Calculated properties

CO adsorbate on NH2-modified α-cristobalite SiO2(101) (NH2: 4.9 nm⁻²), coverage 0.61 per nm², reacted: CH2NO (with NH2 from the surface, on Si) | rev-vdW-DF2//r2SCAN+rVV10 (remark: not checked against measurements; the surface is metastable, as it has a lower form; other products may be lower) | adsorption energy of the reacted state relative to the gas-phase molecule (negative if exothermic) -0.56 eV
HBr adsorbed on fluorinated wurtzite ZnO(0001), with 5.6 bridging F per nm², coverage 0.92 per nm², reacted: split into Br (on Zn) and H (on O), 1 Br-H bond opened | HSE06-D3//r2SCAN+rVV10 (remark: not checked against measurements; the slab has an unscreened polarization field) | adsorption energy of the reacted state relative to the gas-phase molecule (negative if exothermic) -1.70 eV
acetylacetone (enol) adsorbed on bare amorphous HfO2, coverage 0.84 per nm², reacted: split into C5H7O2 (on Hf) and H (on O), 1 O-H bond opened | RPBE-D3//r2SCAN+rVV10 (remark: not checked against measurements; one small patch, and a learned potential made the glass; other products may be lower) | adsorption energy of the reacted state relative to the gas-phase molecule (negative if exothermic) -2.01 eV
CF2 on an AlN(10-10) slab terminated by one OH per top Al atom and one H per top N atom, coverage 1.08 per nm², reacted: CHOF2 (with OH from the surface, on Al) | RPBE-D3//r2SCAN+rVV10 (remark: not checked against measurements; the surface is metastable, as it has a lower form; other products may be lower) | adsorption energy of the reacted state relative to the gas-phase molecule (negative if exothermic) -1.17 eV
ZnEt2 adsorbed on fluorinated α-Al2O3(1-102), with 8.2 terminal F and 8.2 bridging F per nm², coverage 0.82 per nm², reacted: split into ZnC2H5 (on F) and C2H5 (on Al), 1 Zn-C bond opened | RPBE-D3//r2SCAN+rVV10 (remark: not checked against measurements; the surface is metastable, as it has a lower form; other products may be lower) | adsorption energy of the reacted state relative to the gas-phase molecule (negative if exothermic) -2.16 eV
SiHCl3 adsorbed on bare rutile TiO2(110), coverage 0.87 per nm², reacted: split into SiHCl2 (on O and Ti) and Cl (on Ti), 1 Si-Cl bond opened | r2SCAN+rVV10 (remark: not checked against measurements; depends on the slab's thickness; other products may be lower) | adsorption energy of the reacted state relative to the gas-phase molecule (negative if exothermic) -2.07 eV